DFT results

Calculations on the (110) surface of VWGe2Si2 [P4/mmm] (6.8 Å film) with DFT-PBEsol yield a γ_surf of 2.17 J/m2.
With SevenNet-l3i5 (machine-learned potential), we obtain for HfZrCN (11-20) [R3m] (8.2 Å thick) a γ_surf of 2.72 J/m2.
Calculations on the (010) surface of In3P2Sb [Imm2] (19.4 Å film) with DFT-PBEsol yield a γ_surf of 0.69 J/m2.
With EAM (force field), we obtain for CoAgCu (110) [I4mm] (7.4 Å thick) a γ_surf of 1.34 J/m2.
Calculations on the (100) surface of LiTiO2 [I41/amd] (10.2 Å film) with DFT-r2SCAN yield a γ_surf of 1.18 J/m2.
Calculations on zincblende AlAs (110) (8.0 Å thick) with PET-MAD-S 1.6 (machine-learned potential) yield a γ_surf of 0.83 J/m2.
Calculations on the (0001) surface of SnO2 [P3121] (10.4 Å film) with DFT-PBE (remark: doubtful: it includes the strain energy of another functional's geometry) yield a γ_surf of 0.66 J/m2.
With PET-OMat-S+D3(BJ) (machine-learned potential), we obtain for InAl2N3 (11-20) [P3m1] (9.8 Å thick) a γ_surf of 1.89 J/m2.
With DFT (LDA), we obtain for Ni2B (101) [I4/mcm] (4.9 Å thick) (remark: doubtful: it includes the strain energy of another functional's geometry) a γ_surf of 2.91 J/m2.
Calculations on ordered PbS0.5Se0.5 (110) [P4mm] (15.3 Å thick) with DFT (LDA) (remark: doubtful: it includes the strain energy of another functional's geometry) yield a γ_surf of 0.31 J/m2.
Calculations on W2Mo (001) [I4/mmm] (9.4 Å thick) with WC (remark: doubtful: it includes the strain energy of another functional's geometry) yield a γ_surf of 4.26 J/m2.
With PBE+D3, we obtain for NaS2 (110) [I-42d] (3.4 Å thick) (remark: doubtful: it includes the strain energy of another functional's geometry) a γ_surf of 0.37 J/m2.
With PET-OMAD-S (machine-learned potential), we obtain for the (110) surface of rock-salt LaSe [Fm-3m] (8.5 Å film) a γ_surf of 0.71 J/m2.
With DFT-PBEsol, we obtain for the (010) surface of BeZn2S2Te [Imm2] (7.8 Å film) (remark: doubtful: it includes the strain energy of another functional's geometry) a γ_surf of 0.57 J/m2.
With TPSS, we obtain for the (100) surface of HfTiO4 [Pmn21] (5.8 Å film) (remark: doubtful: it includes the strain energy of another functional's geometry) a γ_surf of 0.40 J/m2.
With DFT-r2SCAN, we obtain for the (11-20) surface of Be2BiI [P3m1] (4.1 Å film) (remark: doubtful: it includes the strain energy of another functional's geometry) a γ_surf of 0.14 J/m2.